compound  space group  system  functional  theoretical energy gap [eV]
(010) WAlO₄ surface  Cmmm  13.3-Å-thick slab  GGA-PBEsol  0.00